{"formula": "clean (2×2)-reconstructed GaAs(111)A surface", "case": "reaction H2S(g) → SH* + H* (dissociative adsorption; SH goes to the Ga atom and H to the As atom) at two bonded surface atoms (bare Ga and bare As), 1.66 nm² simulation cell", "xc": "r2SCAN+rVV10", "length of the new S-Ga bond in the product [Å]": 2.25, "length of the new H-As bond in the product [Å]": 1.51}